Simulation summary

crystal & case & method & remark & Zn 1s BE shift (initial state only) vs. mean Zn BE of the defect-free film [eV] & initial-state chemical shift of the Zn 1s XPS binding energy from the same atom's defect-free value [eV] \\
\hline
amorphous In-Ga-Zn-O (In:Ga:Zn = 1:3:6) & Zn atom (bonded to 4 O; 3.72 Å from the defect) at an O vacancy holding two H (charge 0; as two H on metals; the missing O was bonded to 3 In and 1 Zn; nearest metals Zn at 2.3 Å, In at 2.3 Å, In at 2.4 Å, In at 2.5 Å and In at 3.0 Å) & r2SCAN meta-GGA & not checked against measurements; a learned potential made the glass; with the core hole its sign may differ & -0.38 & -0.08 \\
amorphous InZnO_x (In/Zn = 1/5) & Zn atom (bonded to 4 O; 2.51 Å from the defect) at interstitial H (charge -1; as a hydroxyl; nearest metals Zn at 2.5 Å, Zn at 2.5 Å, Zn at 2.6 Å, Zn at 2.7 Å and In at 2.9 Å) & r2SCAN meta-GGA & not checked against measurements; a learned potential made the glass; it may ionize in a larger cell; metals trap two of the electrons, and in HSE06 such forms are almost never as stable as charge +1; includes a lasting rearrangement of the glass; without the cell's charged background, about 0.2 eV higher per unit of positive charge; with the core hole its sign may differ & 0.34 & 0.37 \\
amorphous Ga-Zn oxide (Ga:Zn = 1:2) & Zn atom (bonded to 4 O; 3.95 Å from the defect) at interstitial H (charge -1; as H on metal; nearest metals Zn at 1.7 Å, Zn at 1.8 Å, Zn at 2.7 Å, Zn at 3.0 Å and Zn at 3.3 Å) & r2SCAN meta-GGA & not checked against measurements; a learned potential made the glass; usually not the lowest form at this charge; includes a lasting rearrangement of the glass; without the cell's charged background, about 0.2 eV higher per unit of positive charge; with the core hole its sign may differ & 0.10 & 0.08 \\